Computed values

When MgTeF$_{6}$ (R$\bar{3}$, no. 148) is calculated with r²SCAN, the average QTAIM charge of Mg is 1.80 e, the average QTAIM charge of Te is 2.82 e and the average QTAIM charge of F is -0.77 e.

When Tb$_{5}$Au$_{2}$Bi (I4/mcm, no. 140) is calculated with r²SCAN, the average QTAIM charge of Tb is 1.30 e, the average QTAIM charge of Au is -2.25 e and the average QTAIM charge of Bi is -1.92 e.

We ran r²SCAN on Sc$_{3}$GeC (Pm$\bar{3}$m, no. 221) and found that its average QTAIM charge of Sc is 1.54 e, its average QTAIM charge of Ge is -2.23 e and its average QTAIM charge of C is -2.37 e.

When Ti$_{3}$Ta$_{3}$Sb$_{2}$ (R32, no. 155) is calculated with r²SCAN, the average QTAIM charge of Ti is 1.03 e, the average QTAIM charge of Ta is -0.11 e and the average QTAIM charge of Sb is -1.38 e.

We ran r2SCAN+rVV10 on GeICl (Pnma) and found that its average QTAIM charge of Ge is 0.96 e, its average QTAIM charge of I is -0.35 e and its average QTAIM charge of Cl is -0.61 e.

When LaPdGa$_{3}$ (Cmcm, no. 63) is calculated with r²SCAN, the average QTAIM charge of La is 1.52 e, the average QTAIM charge of Pd is -0.94 e and the average QTAIM charge of Ga is -0.20 e.

We ran r2SCAN+rVV10 on Cs$_{4}$ZnP$_{2}$ (R$\bar{3}$m, no. 166) and found that its average QTAIM charge of Cs is 0.70 e, its average QTAIM charge of Zn is 0.12 e and its average QTAIM charge of P is -1.47 e.

When Ag$_{2}$Cu$_{2}$F$_{7}$ (C2/m, no. 12) is calculated with r2SCAN+U, the average QTAIM charge of Ag is 1.06 e, the average QTAIM charge of Cu is 1.46 e and the average QTAIM charge of F is -0.72 e.

When Rh$_{4}$GaGe$_{3}$ (R3, no. 146) is calculated with r²SCAN, the average QTAIM charge of Rh is -0.46 e, the average QTAIM charge of Ga is 0.62 e and the average QTAIM charge of Ge is 0.41 e.

When Mg14CrSn (Amm2) is calculated with r²SCAN, the average QTAIM charge of Cr is -2.98 e and the average QTAIM charge of Sn is -2.69 e.

We ran r2SCAN+rVV10 on NaPbYO3 (P21/m) and found that its average QTAIM charge of Na is 0.87 e, its average QTAIM charge of Pb is 1.20 e, its average QTAIM charge of Y is 2.17 e and its average QTAIM charge of O is -1.41 e.

We ran r²SCAN on ZrPd$_{15}$In$_{4}$ (P4/mmm, no. 123) and found that its average QTAIM charge of Zr is 1.83 e, its average QTAIM charge of Pd is -0.35 e and its average QTAIM charge of In is 0.84 e.

When Ca$_{2}$Ta$_{2}$O$_{7}$ (Cmcm, no. 63) is calculated with r²SCAN, the average QTAIM charge of Ca is 1.65 e, the average QTAIM charge of Ta is 3.03 e and the average QTAIM charge of O is -1.34 e.

We ran r2SCAN+rVV10 on Rb$_{2}$CdCl$_{3}$F (Immm, no. 71) and found that its average QTAIM charge of Rb is 0.87 e, its average QTAIM charge of Cd is 1.32 e, its average QTAIM charge of Cl is -0.75 e and its average QTAIM charge of F is -0.80 e.

We ran r²SCAN on SrAg$_{2}$SnF$_{8}$ (P2/m, no. 10) and found that its average QTAIM charge of Ag is 0.80 e, its average QTAIM charge of Sr is 1.74 e, its average QTAIM charge of Sn is 2.82 e and its average QTAIM charge of F is -0.77 e.

When C14H10N4O6 (P21/c) is calculated with r2SCAN+rVV10, the average QTAIM charge of C is 0.25 e, the average QTAIM charge of H is 0.20 e, the average QTAIM charge of O is -0.74 e and the average QTAIM charge of N is -0.26 e.

When CaLa$_{2}$Ni$_{9}$ (R3m, no. 160) is calculated with r²SCAN, the average QTAIM charge of Ca is 1.25 e, the average QTAIM charge of La is 1.29 e and the average QTAIM charge of Ni is -0.43 e.

We ran r²SCAN on Sc$_{2}$IrPt$_{3}$Sn$_{4}$ (P$\bar{4}$m2, no. 115) and found that its average QTAIM charge of Sc is 1.63 e, its average QTAIM charge of Ir is -1.08 e, its average QTAIM charge of Pt is -1.39 e and its average QTAIM charge of Sn is 0.50 e.

We ran r2SCAN+rVV10 on LiSbOS (Pca21) and found that its average QTAIM charge of Li is 0.90 e, its average QTAIM charge of Sb is 1.48 e, its average QTAIM charge of O is -1.40 e and its average QTAIM charge of S is -0.98 e.

When Fe$_{2}$Ni$_{3}$Pt$_{3}$ (Pmmm, no. 47) is calculated with r²SCAN, the average QTAIM charge of Fe is 0.83 e, the average QTAIM charge of Ni is 0.16 e and the average QTAIM charge of Pt is -0.71 e.

We ran r²SCAN on Ta5W3 (P4/mmm) and found that its average QTAIM charge of Ta is 0.46 e and its average QTAIM charge of W is -0.76 e.

We ran r²SCAN on Sc$_{3}$Ni$_{8}$Pd (R3m, no. 160) and found that its average QTAIM charge of Sc is 1.56 e, its average QTAIM charge of Ni is -0.51 e and its average QTAIM charge of Pd is -0.62 e.

When C$_{30}$H$_{18}$F$_{4}$ (P$\bar{1}$, no. 2) is calculated with r2SCAN+rVV10, the average QTAIM charge of C is 0.06 e, the average QTAIM charge of H is 0.06 e and the average QTAIM charge of F is -0.70 e.

We ran r2SCAN+U on CeSBr$_{3}$ (C2/m, no. 12) and found that its average QTAIM charge of Ce is 2.04 e, its average QTAIM charge of S is -0.25 e and its average QTAIM charge of Br is -0.60 e.